First-principles data

Formula  Symmetry  Case  Theory  Remark  Result
CaIr2GaSi  P4/nmm  (100) surface, 4.1 Å film  DFT-PBEsol  doubtful  density of states within about 0.2 eV of the Fermi level 0.495 states/eV per atom
Lu2BiO2  -  (101) film, about 7 Å thick (on the ordered crystal's own axes), with La for the outermost Lu  HSE12+SOC  -  density of states within about 0.2 eV of the Fermi level 0.221 states/eV per atom
Fe2Rh6B  Fm-3m  (111) surface, 4.5 Å film  DFT-PBEsol  -  density of states within about 0.2 eV of the Fermi level 1.204 states/eV per atom; spin polarisation near the Fermi level -4.01 %; largest spin moment on one atom 3.242 μB
Sc2Hf2N3  C2/m  (001) surface, 10.8 Å film  DFT-PBEsol  -  density of states within about 0.2 eV of the Fermi level 0.392 states/eV per atom
(0001)-oriented Ni6Sc2Si surface  P-3m1  thickness t = 21.2 Å  DFT-PBEsol  -  density of states within about 0.2 eV of the Fermi level 0.504 states/eV per atom
Ni5SnAs2  -  (001) film, about 11 Å thick (on the ordered crystal's own axes), with Sb for the outermost As  MS1  -  density of states within about 0.2 eV of the Fermi level 0.626 states/eV per atom
FePd2Cu  -  (100) film, about 8 Å thick ({110} on the underlying tetragonal axes), with Zn for the outermost Cu  hybrid DFT (HSE06)  doubtful: the cells may be in different spin or electronic states, so their differences needn't come from the stated change  density of states within about 0.2 eV of the Fermi level 0.259 states/eV per atom; spin polarisation near the Fermi level -25.93 %; largest spin moment on one atom 3.569 μB
(100)-oriented Pd4PtTa2 surface  C2/m  thickness t = 4.4 Å  SOGGA  doubtful  density of states within about 0.2 eV of the Fermi level 0.650 states/eV per atom
(010)-oriented double perovskite RuNiLa2O6 surface  -  thickness t = 11.3 Å  DFT-PBEsol  -  density of states within about 0.2 eV of the Fermi level 0.431 states/eV per atom; spin polarisation near the Fermi level -55.47 %; largest spin moment on one atom 1.394 μB
PtIr2  -  slab model of the (010) surface, approx. thickness 12 Å, Cu instead of the outermost Ir  hybrid DFT (HSE06)  -  density of states within about 0.2 eV of the Fermi level 0.816 states/eV per atom
Cu4Al  P-3m1  (10-11) surface, 9.0 Å film  DFT (LDA)  -  density of states within about 0.2 eV of the Fermi level 0.373 states/eV per atom
(110)-oriented Cu2PtFe surface  P4mm  thickness t = 9.5 Å  v2-sregTM  -  density of states within about 0.2 eV of the Fermi level 0.627 states/eV per atom; spin polarisation near the Fermi level -36.72 %; largest spin moment on one atom 3.051 μB
InCu5Au6  -  slab model of the (001) surface, parent-cubic {110} orientation, with a thickness of about 13 Å  hybrid DFT (HSE06)  -  density of states within about 0.2 eV of the Fermi level 0.214 states/eV per atom
(111)-oriented AuCu3-type In3Yb surface  -  thickness t = 13.2 Å  DFT (LDA)  -  density of states within about 0.2 eV of the Fermi level 0.575 states/eV per atom
CuBaSi  P4/nmm  -  hybrid DFT (HSE06)  -  density of states within about 0.2 eV of the Fermi level 0.415 states/eV per atom
Ca2ScPd3  -  (101) film, about 10 Å thick (on the ordered crystal's own axes)  DFT (r2SCAN)  -  density of states within about 0.2 eV of the Fermi level 0.548 states/eV per atom